ordered MoSSe0.5Te0.5, phosphorus substitutional on selenium (P_Se) in a sheet, 1 in 6; DFT (PBEsol) (remark: doubtful); ionization potential: 5.0 eV
Ge3O4, (010) film, about 12 Å thick, with S for the outermost O; vdW-DF-C09; ionization potential: 4.8 eV
BeGeN2 in I-42d, (110) surface, 8.9 Å film; HSE12; ionization potential: 7.0 eV
(010) wolframite-type scandium niobate surface in P2/c, 17.0 Å film; DFT-LDA; ionization potential: 7.1 eV
(001) tetragonal CsO4Br surface in I41/amd, 7.4 Å film; HSE12s; ionization potential: 8.9 eV
RbLiCl2 in Cmcm, (100) surface, 6.1 Å film; DFT (PBEsol); ionization potential: 6.1 eV
(11-20) rhombohedral TiKS2 surface in R3m, 7.1 Å film; DFT-LDA; ionization potential: 2.4 eV
AgNiO2 in C2/c, (001) surface, 7.4 Å film; HSE06 hybrid DFT; ionization potential: 6.1 eV